1. F-terminated m-HfO2(-111) (18.3 F nm⁻²), surface Hf atom (bonded to 4 F and 4 O; 2.3 Å below the adsorbate-free surface's top heavy atom) beside intact adsorbed AlMe2Cl, coverage 0.76 per nm²: PBEsol ΔSCF on r²SCAN+rVV10 geometries (remark: its lab check passed, but had no case like this; the surface is metastable, as it has a lower form; its calibration, in a metal, may not carry over; a bond of the surface opens; less sure, as electrons probably drifted into a level that the hole pulls down; less sure for a transition metal in a compound) core-level Hf 4f7/2 binding energy (from the vacuum level of the adsorbate-free surface, calibrated to one measured line) 24.44 eV